First-principles data

We ran G0W0@ωB97X-D3(BJ)//ωB97X-D3(BJ) on gaseous Rh(MeCp)(CO) (name: carbonyl(methylcyclopentadienyl)rhodium) (remark: not checked against measurements; a ground state's spin is unsure) and found that its negative of the energy of occupied level 19 relative to vacuum, counted from the highest, degenerate levels grouped is 22.8 eV, its negative of the energy of occupied level 20 relative to vacuum, counted from the highest, degenerate levels grouped is 24.1 eV, its negative of the energy of occupied level 21 relative to vacuum, counted from the highest, degenerate levels grouped is 27.1 eV and its negative of the energy of occupied level 22 relative to vacuum, counted from the highest, degenerate levels grouped is 33.7 eV. We ran transition-state theory with Eckart tunneling on PBE0-D3(BJ)//ωB97X-D3(BJ) on Mo(NH2)2Cl3 + NH3 → Mo(NH2)3Cl2 + HCl (gas-phase protonolysis) (remark: the same calculation in ωB97M-V missed its lab check on rates) and found that its log10(k_∞/cm³ molecule⁻¹ s⁻¹) at 100 °C is -14.2, its log10(k_∞/cm³ molecule⁻¹ s⁻¹) at 200 °C is -13.7, its log10(k_∞/cm³ molecule⁻¹ s⁻¹) at 300 °C is -13.6 and its log10(k_∞/cm³ molecule⁻¹ s⁻¹) at 400 °C is -13.5. When an interstitial Ge defect in the near-interface region of a HfO2/SiO2/Si0.75Ge0.25(001) stack with the Si0.75Ge0.25 strained to match Si (0.3 Å into the Si0.75Ge0.25 from interface 4, the lower (001) face of Si0.75Ge0.25 against SiO2, bonded to 3 Ge + 2 Si at charge +2, bonded to 1 Ge + 1 H + 1 Si at charge -1) is calculated with HSE06 (remark: one site in one model; one charge is only metastable; the defect moves or rebonds away from this site; this method missed its lab check), the (0/-1) charge transition level above the VBM of Si0.75Ge0.25 is 1.45 eV, the depth of the (0/-1) level below the Si0.75Ge0.25 conduction band minimum is -0.54 eV, the trap energy E_T − E_V for the 0/-1 transition, with respect to the a-HfO2 valence band is 4.95 eV, the E_CBM(a-HfO2) − ε(0/-1) is 0.60 eV, the trap energy E_T − E_V for the 0/-1 transition, with respect to the a-SiO2 valence band is 5.52 eV and the E_CBM(a-SiO2) − ε(0/-1) is 1.95 eV. When Ti on Zr's site next to a vacancy of O in monoclinic ZrO2 (P21/c) (charge 0, spin 1, on the O site with 3 Zr at a mean 2.09 Å, about C1 symmetry, nucleus: Ti with 6 O at 2.04 to 2.28 Å, part of the defect and with the most spin) is calculated with HSE06 (remark: not checked against measurements; the sign means little, as η is near 1), the C_Q(⁴⁷Ti) is 39.2 MHz and the electric field gradient asymmetry parameter is 0.97. When a Be atom occupying a Mo lattice site (Be_Mo) in rhombohedral molybdenum(IV) sulfide is calculated with HSE06 (remark: this charge state isn't settled), the nearest-neighbour Be–S distance, charge state -3 is 2.04 Å and the Be off-site displacement, q = -3 is 0.72 Å. We ran LAK on r2SCAN geometries on an O atom (bonded to 4 Zn; 3.05 Å from the defect) at an O vacancy holding one H (charge +1; as H on metal; the missing O was bonded to 1 In and 3 Zn; nearest metals In at 1.8 Å, Zn at 2.1 Å, Zn at 2.2 Å, Zn at 2.2 Å and In at 3.3 Å) in amorphous In-Zn-O with In:Zn = 1:3 (remark: such values missed their lab check; a learned potential made the glass) and found that its C_Q (e²qQ/h) of ¹⁷O is 1.99 MHz. We ran B3LYP-D4/C-PCM on the aqueous acid-hydrolysis intermediate for In-P bond cleavage in the InP cluster model In(OH)2(H2O)-PH2 with H3O⁺ (1 further explicit water, etchant at 1 mol/L, hydrolysis; at this point: with the bond whole and no new group other than water on the metal) and found that its In-P bond distance (bond to the leaving group) is 2.727 Å. When a Te–H defect pair (Te_P–H_i) in zinc-blende gallium(III) phosphide (charge 0, atom: Te with 4 Ga at 2.61 to 3.03 Å, part of the defect) is calculated with r2SCAN, the Te Bader charge q (ground state) is -0.48 e.